{"compound": "rhombohedral CuFeSb", "space_group": "R3m, No. 160", "method": "SevenNet-l3i5 (machine-learned potential)", "elastic stiffness coefficient c44 [GPa]": 10.10, "Poisson's ratio (Hill)": 0.406, "vL (polycrystal) [km/s]": 3.804, "isotropic aggregate VS [km/s]": 1.515, "θD from the mean sound velocity [K]": 200.5}
{"compound": "CdHg7S4Se4", "space_group": "Pm", "system": "neutral S-on-Se antisite (site 1 of 4), 32-atom cell, from the pure elements", "method": "HSE", "remark": "doubtful: it includes the strain energy of another functional's geometry", "energy of formation [eV]": 0.14}
{"compound": "cubic MgRuNiGa", "space_group": "F-43m, No. 216", "system": "(110)-oriented surface, 10.5 Å thick", "method": "r2SCAN+rVV10", "workfunction [eV]": 4.40}
{"compound": "HfTi4N5", "space_group": "Immm", "system": "(010) surface, 4.3 Å film", "method": "GGA-PBEsol", "workfunction [eV]": 2.72}
{"compound": "monoclinic BaSr4Ca8", "space_group": "C2/m, No. 12", "system": "(110)-oriented surface, 5.2 Å thick", "method": "HSE12", "mean density of states in a window of roughly ±0.2 eV centred on EF [states/eV per atom]": 0.974}
{"compound": "Ga4BAs3Sb2", "space_group": "R3m", "system": "neutral H interstitial, 40-atom cell", "method": "HSE", "theoretical HOMO-LUMO gap [eV]": 0.119}
{"compound": "triclinic Ba2LaRuO6", "space_group": "P-1, No. 2", "system": "Rb on the Ba site, substitution level 1/6", "method": "HISS", "remark": "not the ground state", "theoretical HOMO-LUMO gap [eV]": 0.952, "total spin moment ms of the cell [Bohr magnetons]": 8}
{"compound": "rhombohedral ordered Cd0.25Zn0.75Se", "space_group": "R3m, No. 160", "system": "neutral Zn vacancy (site 1 of 3), 32-atom supercell", "method": "GGA-PBEsol", "remark": "doubtful: the moment doesn't fit the electron count, so bands are partly filled on this k-mesh", "total spin moment ms of the cell [Bohr magnetons]": 0.865, "maximum atom-resolved spin moment [Bohr magnetons]": 0.102}
{"compound": "MoRuCoSi3", "space_group": "R3m", "system": "V substituting for Mo (4-fold site), 1 in 6", "method": "GGA-PBEsol", "substitutional energy [eV]": -0.54}
{"compound": "trigonal Sn3Br2I4", "space_group": "P-3m1, No. 164", "system": "Sb on the Sn site (next to 3 Br and 3 I), substitution level 1/12", "method": "LDA", "remark": "doubtful: the moment doesn't fit the electron count, so bands are partly filled on this k-mesh", "total spin moment ms of the cell [Bohr magnetons]": 0.555, "maximum atom-resolved spin moment [Bohr magnetons]": 0.128}
{"compound": "Zn2Ge2SbAs3", "space_group": "C2", "method": "MACE-MPA-0 (machine-learned potential)", "mean atomic volume [Å^3/atom]": 24.8}
{"compound": "NiAs-type AuSn", "system": "Re on the Sn site, substitution level 1/16", "method": "LDA", "remark": "doubtful", "total spin moment ms of the cell [Bohr magnetons]": 1.869}
{"compound": "monoclinic Y3Cu2Ga9", "space_group": "C2/m, No. 12", "method": "GGA-PBEsol", "lattice parameter a [Å]": 12.70, "b lattice parameter [Å]": 9.815, "cell parameter along the c axis [Å]": 4.129}
{"compound": "tetragonal HfNb2N", "space_group": "P4/nmm, No. 129", "system": "(100)-oriented surface, 9.7 Å thick", "method": "HSE", "theoretical band-gap energy [eV]": 0.00}
{"compound": "hexagonal TiPo", "space_group": "P6_3/mmc, No. 194", "method": "HSE", "mean density of states in a window of roughly ±0.4 eV centred on EF [states/eV per atom]": 0.628}
{"compound": "hexagonal Mg2IrAl3", "space_group": "P6_3/mmc, No. 194", "system": "neutral antisite Al on the Mg sublattice, 36-atom cell, μi = μi(pure element)", "method": "MACE-MPA-0 (machine-learned potential)", "energy of formation [eV]": 0.49}
{"compound": "ε-InSe", "system": "Bi on the Se site (site 1 of 2), substitution level 1/16", "method": "PET-OMat-S+D3(BJ) (machine-learned potential)", "substitutional energy [eV]": 1.90}
{"compound": "orthorhombic La2NiGaSi2", "space_group": "Imm2, No. 44", "method": "GGA-PBEsol", "frequency of the lowest Γ-point optical mode (negative values denote imaginary frequencies) [cm⁻¹]": 74.85}
{"compound": "monoclinic AgCuGeSe3", "space_group": "Cc, No. 9", "system": "(010)-oriented surface, 18.1 Å thick", "method": "HSE", "theoretical band-gap energy [eV]": 0.81}
{"compound": "MnSnPb", "space_group": "Ima2", "method": "GGA-PBEsol", "density [g/cc]": 10.32, "average nearest-neighbor distance [Å]": 2.796, "lattice parameter a [Å]": 5.457, "b lattice parameter [Å]": 6.708, "cell parameter along the c axis [Å]": 6.696, "mean separation ⟨d⟩ between tin and its 15 closest neighbors [Å]": 3.270}
{"compound": "Ti5Sb", "space_group": "Cmmm", "method": "GGA-PBEsol", "θD from the mean sound velocity [K]": 385.9}
{"compound": "tetragonal SrIr2As2", "space_group": "I4/mmm, No. 139", "system": "(100)-oriented surface, 8.1 Å thick", "method": "HSE", "theoretical band-gap energy [eV]": 0.00}
{"compound": "rhombohedral SrIn2P2", "space_group": "R-3m, No. 166", "system": "(11-20)-oriented surface, 8.2 Å thick", "method": "GGA-PBEsol", "ionization potential [eV]": 3.60}
{"compound": "tetragonal Pt4Sn", "space_group": "I4/m, No. 87", "system": "(100)-oriented surface, 9.4 Å thick", "method": "vdW-DF2", "mean density of states in a window of roughly ±0.2 eV centred on EF [states/eV per atom]": 0.818}